[PBEsol] WMo4Ta [Amm2, #38]: volume = 15.7 Å³/atom